Calculated properties

| compound | space group | method | remark | result |
|---|---|---|---|---|
| LiTl2NbS4 | Fddd | r2SCAN+rVV10 | - | E_hull 47 meV/atom; E_coh 4.10 eV per atom; D_calc 4.99 g/cm³; DFT+SOC formation energy -0.879 eV per atom |
| Mo2Co3Ir3 | P-6m2 | r2SCAN | - | average Bader volume of Mo 12.4 Å³; average Bader volume of Co 11.0 Å³; average Bader volume of Ir 16.1 Å³ |
| ordered Ba0.25Sr0.75Al2 | P3m1 | r2SCAN | - | Al–Al nearest-neighbor distance 2.88 angstrom; nearest-neighbour bond length d(Sr–Al) 3.41 angstrom; nearest-neighbour bond length d(Ba–Al) 3.47 angstrom |
| PdPt2Zn8 | Immm | r2SCAN | - | Pd 4d PDOS per atom integrated over occupied states 9.6; mean energy of the filled palladium 4d states measured from the Fermi level -3.56 eV; Pt 5d PDOS per atom integrated over occupied states 9.4; mean energy of the filled platinum 5d states measured from the Fermi level -3.65 eV; Zn 3d PDOS per atom integrated over occupied states 10; mean energy of the filled zinc 3d states measured from the Fermi level -7.62 eV |
| PrMn7O12 | C2/m | r2SCAN+U | 4f levels left out | total magnetization excluding 4f moments 28.00 μB per formula unit; μ₀M (excl. 4f moments) 1.56 T; Fermi-level spin polarization in percent (4f moments excluded) 100 |
| NiCu3 | C2/m | r2SCAN | - | free-carrier plasma energy without interband screening 6.28 eV; lowest unscreened intraband plasma energy over electric-field directions 6.08 eV; lowest plasmon energy ħω_pl 10.62 eV; −ε1/ε2 at 633 nm 0.59; solar absorptance of an opaque sample 31 %; T_vis of a 10 nm film 26 % |
| LaIrPdP2 | P4/nmm | r2SCAN | - | principal component of the electric field gradient at the lanthanum site -1.04 ×10²¹ V/m²; La-site field-gradient asymmetry parameter 0.00; absolute value of the nuclear quadrupole coupling constant of lanthanum 5.17 MHz; maximum lanthanum nuclear quadrupole resonance (NQR) frequency 1.11 MHz |
| SrRh4Ga6 | P-6m2 | r2SCAN | - | ΔEf -0.6 eV per atom |